Computed values

| Formula | Symmetry | System | Method | Remark | Result |
|---|---|---|---|---|---|
| F on O's site in amorphous In-Ga-Zn oxide (In:Ga:Zn = 4:1:1) | - | at an O site originally bonded to In at 2.11 Å, In at 2.11 Å, In at 2.11 Å, Fermi level at the conduction band minimum, against ½F2 and ½O2 | DFT-r2SCAN | a learned potential made the glass; not checked against measurements; one site in one model; may include the glass's own relaxation; in a larger cell the conduction band may take its electrons | formation energy in charge state -1 0.79 eV |
| a-In-Zn-O (cation ratio In:Zn = 1:2) | - | O atom (bonded to 1 In and 3 Zn; 3.53 Å from the defect) at interstitial H (charge +1; as a hydroxyl; nearest metals Zn at 2.5 Å, Zn at 2.5 Å, In at 2.7 Å, In at 2.9 Å and Zn at 3.1 Å) | DFT-r2SCAN | not checked against measurements; a learned potential made the glass; includes a lasting rearrangement of the glass; without the cell's charged background, about 0.2 eV higher per unit of positive charge; with the core hole its sign may differ | initial-state ΔBE(O 1s) vs. the O mean in the defect-free film 0.24 eV; O 1s BE shift (initial state only, same atom, defective minus pristine) 0.23 eV |
| monoclinic HfO2 | - | Sr(Hf) center, μ_tot(q = 0) = 0 μB, μ_tot(q = -1) = 1 μB, q = 0 in a metastable atomic configuration | DD-r2SCAN | one charge is never the lowest (negative U); the host also self-traps holes; from an extrapolated curve; such barriers missed their lab check, and real ones can be far lower | ΔEb for h⁺ capture (Marcus), initial charge state -1 0.28 eV |
| the 180° domain wall on (10-10) in wurtzite Al0.167Ga0.833N | - | the zigzag inversion boundary IDB*, one random arrangement of 216 sites | LDA on r2SCAN+rVV10 geometries | not checked against measurements | wall energy 329 mJ/m²; average barrier to domain-wall displacement by one step with the wall constrained to stay planar 554 mJ/m² |
| GaN | - | V(N)-Fe(Ga), charge +2, spin 2, about Cs symmetry, nucleus: Ga with 3 N at 1.87 to 1.88 Å, 3.66 Å from the atom with the most spin | DFT-HSE06 | - | ⁶⁹Ga quadrupolar coupling constant CQ 104 MHz; EFG asymmetry (Vxx − Vyy)/Vzz 0.04; atomic spin population (Voronoi partitioning) -0.043 electrons; site-projected net spin of s character (PAW sphere) 0.001 electrons; p contribution to the site's PAW-sphere spin magnetisation -0.006 electrons; d-orbital spin population in the atom's PAW sphere -0.002 electrons |
| substitutional fluorine impurity (F_O) in amorphous In-Ga-Zn-O of composition In:Ga:Zn = 3:2:1 | - | fourfold-coordinated O site, originally 1.89 Å from Ga, 1.94 Å from Zn, 2.18 and 2.49 Å from two In, Fermi level at the bottom of the conduction band, ½F2 and ½O2 as references | DD-PBE0 | a learned potential made the glass; not checked against measurements; one site in one model | formation energy in charge state +1 -0.42 eV; formation energy in charge state -1 1.52 eV |
| silicon nitride wet-etch step in which aqueous HF with acetic acid breaks the Si-N bond of the model cluster SiF3-NHSiH3 | - | explicit solvation by 3 extra waters, 1 molar etchant in preassociated form, associative channel | PBE0-D3(BJ)/SMD//B3LYP-D4 | this method missed its lab check | Gibbs free energy of association of the separated reactants into the reactant complex at 25 °C 21.5 kJ/mol; ΔG at 25 °C from the separated reactants to the first transition state (Si–F bond formation with hydrogen transfer) 34.3 kJ/mol; Gibbs energy change from the separated reactants to the first intermediate (adduct) at 25 °C 3.4 kJ/mol; ΔG(TS2, 2 H transfers) vs. separated reactants at 25 °C 6.8 kJ/mol; relative Gibbs energy of the adduct INT2 (25 °C, separated reactants as zero) -19.1 kJ/mol; free-energy change at 25 °C on going from the isolated reactants to the third transition state (formation of the Si-O bond) -8.2 kJ/mol |
| Cu | - | H(i) migration, path: the lowest for long-range travel | RPBE | - | diffusion energy barrier 0.31 eV |
| H out-diffusion at the Si-terminated tetragonal MoSi2(112) surface | - | adsorbate density 9.7 H nm⁻² (8/cell), subsurface-to-surface path of the weakest-bound atom between its lowest-energy sites, initial depth up to 2.15 Å, remaining adsorbates on the surface | RPBE on rescaled rev-vdW-DF2 geometries | not checked against measurements | overall activation energy (no ZPE) 0.40 eV |
| amorphous SiOₓ (x = 1.75) containing one interstitial Cu atom | - | charge state q = +1, arithmetic mean over cells | PBEsol on r2SCAN geometries | not checked against measurements; the glass is a bond-switching model | migration barrier over 10 Å from the lowest-energy site 0.79 eV |
| short-circuited Pd/KNbO3/Pd heterostructure (tetragonal P4mm film, all layers (001)-oriented) | - | 16 cation planes thick, ending in NbO2 below and KO above, fcc Pd strained to fit the film, abrupt single-domain model, polarized toward the top interface | LDA on r2SCAN+rVV10 geometries | not checked against measurements; carriers spilled into the film in r2SCAN+rVV10, so barriers and fields reflect a pinned band edge, not the interface | through-thickness electric field in the film (positive along P, negative against it) 1.6 MV/cm |
| 4H-SiC | - | La(C) center, at the 2b Wyckoff position with 4 Si nearest neighbours, average distance 1.88 Å | r2SCAN with HSE06 band edges | less sure for a partly filled d or f shell; a charge may not be stable; the host's gap may be too narrow; this method missed its lab check | double donor level (2+/+) above Ev 1.78 eV; double donor level (2+/+) below Ec 1.35 eV; donor level (+/0) above Ev 2.00 eV; donor level (+/0) below Ec 1.14 eV |
| wurtzite GaN with Sc on 50% of the cation sites | - | (0001) film at -3% biaxial strain, one quasi-random Ga24Sc24N48 cell | r2SCAN+rVV10 | this method missed its lab check | ε∞,⊥ 5.81; high-frequency relative permittivity ε∞ along c 6.02 |
| CH2C(O)CHCC adsorbed on Ru(10-11) | - | - | r2SCAN+rVV10//rev-vdW-DF2 | the same calculation in rev-vdW-DF2 missed its lab check | formation energy taking CH4(g), H2O(g) and H2(g) as reference states 4.71 eV |
| deprotonation of [AgCl(H2O)2] in water to give [AgCl(OH)]⁻, H2O and H⁺ | - | - | ωB97M-V/SMD//B3LYP-D4 with no outer waters and a literature proton hydration energy | this method missed its lab check; the method's mean absolute error on like measurements is 4.1 log units | pK_a at 25 °C 10.5; standard reaction free energy ΔG° at 25 °C 60.1 kJ/mol |
| unsupported (001) thin film of I41/amd anatase TiO2 with a thickness of 2 metal-atom layers | - | bare surfaces | one-shot HSE06 on r2SCAN+rVV10 orbitals and geometries | not checked against measurements; one-shot gaps come out too wide in this compound; the k-mesh can miss a band edge | electron affinity from the bulk CBM, averaged over both surfaces 3.28 eV |
| vapor-phase conversion of Nb(CH3O)5 and Si2H6 into NbH(CH3O)4 and CH3OSiH2SiH3 by exchange of ligands | - | - | PW6B95-D3(BJ)//ωB97X-D3(BJ) | not checked against measurements; the saddle lies below the separated products | 298 K activation enthalpy for the singlet channel measured from the separated-reactant asymptote 18.3 kJ/mol |
| polar orthorhombic (Pca21) ZrO2 with Ga on 3.12% of the cation sites and F on 1.56% of the anion sites | - | cell and ions relaxed to zero stress, single Zr31GaO63F SQS cell | DFT-PBEsol | not checked against measurements | mean optical dielectric constant 5.46 |
| gaseous SnMe(SiH3) | - | name: methyl(silyl)tin | ωB97M-V//ωB97X-D3(BJ) | - | cation relaxation energy (E_rearranged − E_neutral geometry) -0.97 eV; anion relaxation energy (E_relaxed − E_neutral geometry) -0.10 eV |
| native copper oxide modeled as Cu2O(100) with 5.6 bridging OH nm⁻² | - | dicarbonyl(methylcyclopentadienyl)(nitrosyl)molybdenum adsorbed, supercell area 1.43 nm², p_gas = 10 Pa | transition-state theory on r2SCAN+rVV10 | not checked against measurements | log10(θ) at adsorption-desorption equilibrium for the intact molecule, 250 °C, reactions ignored -6.2 |
| gaseous CuCl(NCMe) | - | name: (acetonitrile)chlorocopper | ωB97M-V//ωB97X-D3(BJ) | - | weight of Cl-centered 3p orbitals in the vertical-ionization hole orbital 54 %; weight of Cu-centered 3d orbitals in the vertical-ionization hole orbital 43 %; root-mean-square orbital radius r_rms of the electron removed by vertical ionization 1.6 Å |
| gas-phase dissociative electron attachment e⁻ + W(SiMe3)F5 → WF5 + SiMe3⁻ | - | - | B2GP-PLYP-D3(BJ)//ωB97X-D3(BJ) | not checked against measurements | Eth (thermochemical, 0 K) 1.29 eV |
| rutile NiF2 | P4_2/mnm, #136 | - | rev-vdW-DF2 | open d shells are described poorly without a U | minimum F-F distance 2.604 Å; shortest fluorine-nickel distance 2.000 Å; minimum Ni-Ni distance 3.081 Å |
| wurtzite AlN with B on 16.7% of the cation sites | - | (0001) film at -1% biaxial strain, one quasi-random Al40B8N48 cell | r2SCAN+rVV10 | not checked against measurements | low-frequency dielectric constant for E ⊥ c, clamped cell 8.34; clamped static relative permittivity along the c axis 10.20 |
| Cl-adatom-covered C49-TiSi2(021) (Si-terminated, axes a < c < b) | - | periodic surface cell of 1.36 square nanometres | optB88-vdW//rev-vdW-DF2 | not checked against measurements; the surface itself rearranges; at best metastable in rev-vdW-DF2; lies above a mixture of thinner and denser layers in rev-vdW-DF2; may be far too high, as forms that rebuild the surface were set aside | integral formation energy per adsorbate at 11.8 nm⁻², referred to gaseous Cl2 -1.79 eV |
| CoSi | P2_13, #198 | randomly distributed H interstitials, concentration of 3.1 per 100 host sites | DFT-PBEsol | - | DOS at EF 0.16 states/(eV atom) |
| gas-phase reaction Mg(NEt2)2 + NH3 → Mg(NH2)(NEt2) + HNEt2 | - | - | ωB97M-V//PBE0-D3(BJ) | not checked against measurements | ΔH(298 K) of reaction 3.1 kJ/mol; ΔG_rxn at 298 K and 1 bar -8 kJ/mol; ΔG_rxn at 500 K and 1 bar -18 kJ/mol; ΔG_rxn at 700 K and 1 bar -28 kJ/mol |
| amorphous Al2O3 with 7.2 OH/nm² | - | reaction O-[C3H9Si]* + GaMe3 → O-GaMe2* + [C3H9Si]Me (GaMe3 = trimethylgallium) at a full inhibitor layer of (dimethylamino)trimethylsilane (bound by SiMe3(NMe2) + H* → SiC3H9* + C2H7N; 2.7 per nm²), 1.11 nm² periodic slab model | HSE06-D3(BJ)//r2SCAN+rVV10 | not checked against measurements; one patch of a glass that a learned potential made; the slab has a lower form | transition-state level, with the zero of energy at the separated reactants 1.26 eV; barrier height measured from the adsorbed state 1.93 eV; reaction energy before product desorption, relative to the separated reactants -0.18 eV; ΔE_rxn (separated reactants → separated products) 0.44 eV |
| Si0.5Ge0.5(100)-(2×1):H (one H per dimer atom) | - | etch step (*Ge)(*GeH)(*Si)SiH + H2O(g) → (*Ge)(*GeH)SiH(OH) + *SiH (H2O breaking the Si-Si back bond), central Si, starting bonds to H/Si/Ge/Ge = 1.49/2.36/2.40/2.45 Å, dissociation of the 2.36 Å bond, 1.22 nm² per cell | r2SCAN+rVV10 | one random arrangement of the alloy | Si-O distance at the transition state (a bond that the reaction forms) 1.84 Å; Si-H distance at the transition state (a bond that the reaction forms) 2.02 Å; scissile O–H bond length in the transition structure 1.07 Å; TS bond distance of the Si–Si bond cleaved in the reaction 3.07 Å; lower bound on the magnitude of the TS imaginary frequency 279 cm^-1 |
| dissociation of adsorbed SiHF2 into SiHF* and F* on Si-terminated CoSi2(111) | - | - | rev-vdW-DF2 | - | TS F···Si distance (bond cleavage) 2.26 Å; magnitude of the TS imaginary frequency with the slab atoms held fixed 124 cm^-1; Q_ads^TS (Bader, net) -0.50 e; zero-point energy contribution to the forward activation barrier -0.03 eV |
| amorphous InGaZnO4 | - | Zn atom (bonded to 4 O; 3.60 Å from the defect) at an O vacancy holding two H (charge 0; as two H on metals; the missing O was bonded to 1 Ga and 2 Zn; nearest metals Zn at 1.5 Å, Zn at 2.7 Å, Zn at 2.8 Å, Zn at 3.5 Å and Ga at 3.5 Å) | LAK on r2SCAN geometries | such values missed their lab check; a learned potential made the glass; the structure isn't a minimum in HSE06; includes a lasting rearrangement of the glass | electric quadrupole interaction constant C_Q(⁶⁷Zn) 41.3 MHz |
| (Al, Nb) co-doped SrHfO3 perovskite (1 Al and 1 Nb on Hf sites per 8 f.u.) | - | lowest arrangement found, stress-free, space group P-1, pseudocubic axes a ≤ b ≤ c, single domain at 0 K and fixed strain | DFT-PBEsol | not checked against measurements | dielectric constant along c between fields of ±1 MV/cm 42.8; change in c-axis polarization from 0 to 1 MV/cm 3.70 μC cm⁻²; volumetric capacitive energy density at 1 MV cm⁻¹ along c 1.85 J/cm³ |